DFT results

cation–anion co-doped tetragonal ZrO2 (P42/nmc) with Gd on 6.25% of cation sites and F on 3.12% of anion sites, fully relaxed Zr30Gd2O62F2 supercell, one special quasi-random structure by PBEsol (remark: not checked against measurements) -> smallest pseudocubic lattice constant 5.094 Å, pseudocubic lattice parameter b_pc, with a_pc ≤ b_pc ≤ c_pc 5.103 Å, longest pseudocubic lattice constant 5.195 Å
tetragonal P42/nmc phase of ZrO2 with Y on 6.25% of the cation sublattice, 1.56% of O sites vacant for charge compensation and a further 3.12% vacant without compensation, fully relaxed Zr30Y2O61 supercell, one special quasi-random structure by PBEsol (remark: not checked against measurements) -> smallest pseudocubic lattice constant 5.078 Å, pseudocubic lattice parameter b_pc, with a_pc ≤ b_pc ≤ c_pc 5.089 Å, longest pseudocubic lattice constant 5.147 Å
antipolar orthorhombic (Pbca) Hf0.5Zr0.5O2, clamped to the polar phase's (001) plane at -1% biaxial strain, in its own lowest orientation, one quasi-random Hf16Zr16O64 cell by r²SCAN+rVV10 (remark: not checked against measurements) -> smallest pseudocubic lattice constant 4.989 Å, pseudocubic lattice parameter b_pc, with a_pc ≤ b_pc ≤ c_pc 5.088 Å, longest pseudocubic lattice constant 5.198 Å
monoclinic Hf0.5Zr0.5O2, space group P21/c, doped with zinc (6.25% of cation sites) and containing 3.12% compensating oxygen vacancies, fully relaxed Hf15Zr15Zn2O62 supercell, one special quasi-random structure by LDA (remark: not checked against measurements) -> smallest pseudocubic lattice constant 5.076 Å, pseudocubic lattice parameter b_pc, with a_pc ≤ b_pc ≤ c_pc 5.141 Å, longest pseudocubic lattice constant 5.229 Å
Ca/Ta co-substituted ZrO2 (monoclinic, P21/c) with cation fractions of 3.12% and 6.25%, respectively, fully relaxed Zr29Ta2CaO64 supercell, one special quasi-random structure by HSE06 (remark: not checked against measurements) -> smallest pseudocubic lattice constant 5.147 Å, pseudocubic lattice parameter b_pc, with a_pc ≤ b_pc ≤ c_pc 5.195 Å, longest pseudocubic lattice constant 5.321 Å
La/Ta-codoped ZrO2 in the antipolar Pbca phase, 3.12 cation% La and 3.12 cation% Ta, fully relaxed Zr30LaTaO64 supercell, one special quasi-random structure by LDA (remark: not checked against measurements) -> smallest pseudocubic lattice constant 5.003 Å, pseudocubic lattice parameter b_pc, with a_pc ≤ b_pc ≤ c_pc 5.044 Å, longest pseudocubic lattice constant 5.219 Å
Ti-doped m-HfO2 (P21/c), 12.5 cat% Ti, fully relaxed Hf28Ti4O64 supercell, one special quasi-random structure by HSE06 (remark: not checked against measurements) -> smallest pseudocubic lattice constant 5.087 Å, pseudocubic lattice parameter b_pc, with a_pc ≤ b_pc ≤ c_pc 5.139 Å, longest pseudocubic lattice constant 5.279 Å
tetragonal (P42/nmc) Hf0.5Zr0.5O2 co-doped with Y on 3.12% and Gd on 3.12% of the cation sites, with compensating vacancies on 1.56% of the O sites, fully relaxed Hf15Zr15YGdO63 supercell, one special quasi-random structure by r²SCAN+rVV10 (remark: not checked against measurements) -> smallest pseudocubic lattice constant 5.083 Å, pseudocubic lattice parameter b_pc, with a_pc ≤ b_pc ≤ c_pc 5.093 Å, longest pseudocubic lattice constant 5.170 Å
monoclinic Hf0.5Zr0.5O2, space group P21/c, doped with erbium (12.5% of cation sites) and containing 3.12% compensating oxygen vacancies, fully relaxed Hf14Zr14Er4O62 supercell, one special quasi-random structure by LDA (remark: not checked against measurements) -> smallest pseudocubic lattice constant 5.112 Å, pseudocubic lattice parameter b_pc, with a_pc ≤ b_pc ≤ c_pc 5.169 Å, longest pseudocubic lattice constant 5.257 Å
monoclinic (P21/c) HfO2, clamped to the polar phase's (111) plane at +2% biaxial strain, in its own lowest orientation by r²SCAN+rVV10 (remark: not checked against measurements) -> smallest pseudocubic lattice constant 4.931 Å, pseudocubic lattice parameter b_pc, with a_pc ≤ b_pc ≤ c_pc 5.094 Å, longest pseudocubic lattice constant 5.301 Å
polar orthorhombic (Pca21) Hf0.5Zr0.5O2 with Ce on 6.25% of the cation sites, clamped to the polar phase's (111) plane at +3% biaxial strain, in its own lowest orientation, one quasi-random Hf15Zr15Ce2O64 cell by LDA (remark: not checked against measurements) -> smallest pseudocubic lattice constant 5.092 Å, pseudocubic lattice parameter b_pc, with a_pc ≤ b_pc ≤ c_pc 5.093 Å, longest pseudocubic lattice constant 5.277 Å
charge-compensated Ga-doped tetragonal ZrO2 (P42/nmc) with Ga on 6.25% of cation sites and vacancies on 1.56% of O sites, epitaxial constraint: polar phase (001), biaxial strain 0%, orientation of lowest energy for this phase, 1 SQS, Zr30Ga2O63 by r²SCAN+rVV10 (remark: not checked against measurements) -> smallest pseudocubic lattice constant 5.051 Å, pseudocubic lattice parameter b_pc, with a_pc ≤ b_pc ≤ c_pc 5.067 Å, longest pseudocubic lattice constant 5.261 Å
monoclinic ZrO2, space group P21/c, doped with strontium (3.12% of cation sites) and containing 1.56% compensating oxygen vacancies, epitaxial constraint: polar phase (111), biaxial strain +3%, orientation of lowest energy for this phase, 1 SQS, Zr31SrO63 by r2SCAN (remark: not checked against measurements) -> smallest pseudocubic lattice constant 5.024 Å, pseudocubic lattice parameter b_pc, with a_pc ≤ b_pc ≤ c_pc 5.201 Å, longest pseudocubic lattice constant 5.379 Å
Pca2₁ ZrO2 with 3.12% Mg on cation sites, compensated by vacancies on 1.56% of O sites, epitaxial constraint: polar phase (001), biaxial strain -2%, orientation of lowest energy for this phase, 1 SQS, Zr31MgO63 by r²SCAN+rVV10 (remark: not checked against measurements) -> smallest pseudocubic lattice constant 4.957 Å, pseudocubic lattice parameter b_pc, with a_pc ≤ b_pc ≤ c_pc 5.156 Å, longest pseudocubic lattice constant 5.285 Å
tetragonal P42/nmc ZrO2 with Si substituting 6.25% of the cations, epitaxial constraint: polar phase (111), biaxial strain -2%, orientation of lowest energy for this phase, 1 SQS, Zr30Si2O64 by r²SCAN+rVV10 (remark: not checked against measurements) -> smallest pseudocubic lattice constant 5.051 Å, pseudocubic lattice parameter b_pc, with a_pc ≤ b_pc ≤ c_pc 5.052 Å, longest pseudocubic lattice constant 5.240 Å
tetragonal (P42/nmc) ZrO2 co-doped with Al on 6.25% and Ce on 3.12% of the cation sites, with compensating vacancies on 1.56% of the O sites, fully relaxed Zr29Al2CeO63 supercell, one special quasi-random structure by HSE06 (remark: not checked against measurements; the tetragonal cell is distorted, and is tetragonal only on average) -> smallest pseudocubic lattice constant 5.074 Å, pseudocubic lattice parameter b_pc, with a_pc ≤ b_pc ≤ c_pc 5.096 Å, longest pseudocubic lattice constant 5.220 Å
monoclinic Hf0.5Zr0.5O2, space group P21/c, doped with beryllium (3.12% of cation sites) and containing 1.56% compensating oxygen vacancies, epitaxial constraint: polar phase (001), biaxial strain 0%, orientation of lowest energy for this phase, 1 SQS, Zr16Hf15BeO63 by PBEsol (remark: not checked against measurements) -> smallest pseudocubic lattice constant 5.033 Å, pseudocubic lattice parameter b_pc, with a_pc ≤ b_pc ≤ c_pc 5.237 Å, longest pseudocubic lattice constant 5.274 Å
P21/c monoclinic phase of HfO2 with N dopants at 6.25% of anion sites and charge-neutralizing O vacancies at 3.12% of sites, unstrained Hf32O58N4 supercell by HSE06 (remark: not checked against measurements) -> smallest pseudocubic lattice constant 5.142 Å, pseudocubic lattice parameter b_pc, with a_pc ≤ b_pc ≤ c_pc 5.174 Å, longest pseudocubic lattice constant 5.305 Å
antipolar orthorhombic (Pbca) ZrO2 doped with 3.12 cat.% Ge, fully relaxed Zr31GeO64 supercell, one special quasi-random structure by LDA (remark: not checked against measurements) -> smallest pseudocubic lattice constant 4.982 Å, pseudocubic lattice parameter b_pc, with a_pc ≤ b_pc ≤ c_pc 5.023 Å, longest pseudocubic lattice constant 5.197 Å
o-ZrO2 (Pca2₁, polar), in-plane cell vectors of the polar phase's (111) plane scaled by -2% biaxial strain, own orientation of lowest energy by LDA (remark: not checked against measurements) -> smallest pseudocubic lattice constant 4.986 Å, pseudocubic lattice parameter b_pc, with a_pc ≤ b_pc ≤ c_pc 4.995 Å, longest pseudocubic lattice constant 5.168 Å
monoclinic ZrO2, space group P21/c, doped with gadolinium (12.5% of cation sites) and containing 3.12% compensating oxygen vacancies, epitaxial constraint: polar phase (001), biaxial strain 0%, orientation of lowest energy for this phase, 1 SQS, Zr28Gd4O62 by r2SCAN (remark: not checked against measurements) -> smallest pseudocubic lattice constant 5.122 Å, pseudocubic lattice parameter b_pc, with a_pc ≤ b_pc ≤ c_pc 5.309 Å, longest pseudocubic lattice constant 5.353 Å
tetragonal (P42/nmc) ZrO2 with S on 6.25% of the anion sites, stress-free, Zr32O60S4 cell by r²SCAN+rVV10 (remark: not checked against measurements; the tetragonal cell is distorted, and is tetragonal only on average) -> smallest pseudocubic lattice constant 5.167 Å, pseudocubic lattice parameter b_pc, with a_pc ≤ b_pc ≤ c_pc 5.185 Å, longest pseudocubic lattice constant 5.323 Å
P21/c-phase HfO2 with 6.25% of cation sites Al, 6.25% of cation sites Y and 3.12% of O sites vacant to compensate charge, fully relaxed Hf28Al2Y2O62 supercell, one special quasi-random structure by HSE06 (remark: not checked against measurements) -> smallest pseudocubic lattice constant 5.156 Å, pseudocubic lattice parameter b_pc, with a_pc ≤ b_pc ≤ c_pc 5.161 Å, longest pseudocubic lattice constant 5.300 Å
monoclinic ZrO2, space group P21/c, doped with scandium (6.25% of cation sites) and containing 1.56% compensating oxygen vacancies, epitaxial constraint: polar phase (111), biaxial strain +2%, orientation of lowest energy for this phase, 1 SQS, Zr30Sc2O63 by PBEsol (remark: not checked against measurements) -> smallest pseudocubic lattice constant 4.964 Å, pseudocubic lattice parameter b_pc, with a_pc ≤ b_pc ≤ c_pc 5.120 Å, longest pseudocubic lattice constant 5.330 Å
Lu/Ta-codoped HfO2 in the antipolar Pbca phase, 3.12 cation% Lu and 3.12 cation% Ta, fully relaxed Hf30LuTaO64 supercell, one special quasi-random structure by PBEsol (remark: not checked against measurements) -> smallest pseudocubic lattice constant 4.993 Å, pseudocubic lattice parameter b_pc, with a_pc ≤ b_pc ≤ c_pc 5.048 Å, longest pseudocubic lattice constant 5.219 Å
antipolar orthorhombic (Pbca) Hf0.5Zr0.5O2 with In on 6.25% of the cation sites and Ta on 6.25% of the cation sites, stress-free, one quasi-random Hf14Zr14In2Ta2O64 cell by r2SCAN (remark: not checked against measurements) -> smallest pseudocubic lattice constant 5.021 Å, pseudocubic lattice parameter b_pc, with a_pc ≤ b_pc ≤ c_pc 5.079 Å, longest pseudocubic lattice constant 5.243 Å
monoclinic Hf0.5Zr0.5O2, space group P21/c, doped with cobalt (3.12% of cation sites) and containing 1.56% compensating oxygen vacancies, fully relaxed Zr16Hf15CoO63 supercell, one special quasi-random structure by LDA (remark: not checked against measurements) -> smallest pseudocubic lattice constant 5.072 Å, pseudocubic lattice parameter b_pc, with a_pc ≤ b_pc ≤ c_pc 5.147 Å, longest pseudocubic lattice constant 5.233 Å
monoclinic (P21/c) Hf0.5Zr0.5O2 with Ca on 3.12% of the cation sites and compensating vacancies on 1.56% of the O sites, clamped to the polar phase's (001) plane at 0% biaxial strain, in its own lowest orientation, one quasi-random Zr16Hf15CaO63 cell by LDA (remark: not checked against measurements) -> smallest pseudocubic lattice constant 5.001 Å, pseudocubic lattice parameter b_pc, with a_pc ≤ b_pc ≤ c_pc 5.199 Å, longest pseudocubic lattice constant 5.237 Å
Sc/W co-substituted HfO2 (monoclinic, P21/c) with cation fractions of 6.25% and 3.12%, respectively, fully relaxed Hf29Sc2WO64 supercell, one special quasi-random structure by r2SCAN (remark: not checked against measurements) -> smallest pseudocubic lattice constant 5.106 Å, pseudocubic lattice parameter b_pc, with a_pc ≤ b_pc ≤ c_pc 5.173 Å, longest pseudocubic lattice constant 5.290 Å
Ba/Nb co-substituted ZrO2 (monoclinic, P21/c) with cation fractions of 3.12% and 6.25%, respectively, fully relaxed Zr29Nb2BaO64 supercell, one special quasi-random structure by r²SCAN+rVV10 (remark: not checked against measurements) -> smallest pseudocubic lattice constant 5.139 Å, pseudocubic lattice parameter b_pc, with a_pc ≤ b_pc ≤ c_pc 5.246 Å, longest pseudocubic lattice constant 5.284 Å
charge-compensated Sr-doped tetragonal Hf0.5Zr0.5O2 (P42/nmc) with Sr on 3.12% of cation sites and vacancies on 1.56% of O sites, epitaxial constraint: polar phase (111), biaxial strain +3%, orientation of lowest energy for this phase, 1 SQS, Zr16Hf15SrO63 by LDA (remark: not checked against measurements; the tetragonal cell is distorted, and is tetragonal only on average) -> smallest pseudocubic lattice constant 5.082 Å, pseudocubic lattice parameter b_pc, with a_pc ≤ b_pc ≤ c_pc 5.107 Å, longest pseudocubic lattice constant 5.173 Å
tetragonal P42/nmc HfO2 with Si substituting 6.25% of the cations, epitaxial constraint: polar phase (001), biaxial strain -3%, orientation of lowest energy for this phase, 1 SQS, Hf30Si2O64 by LDA (remark: not checked against measurements; the tetragonal cell is distorted, and is tetragonal only on average) -> smallest pseudocubic lattice constant 4.800 Å, pseudocubic lattice parameter b_pc, with a_pc ≤ b_pc ≤ c_pc 5.051 Å, longest pseudocubic lattice constant 5.202 Å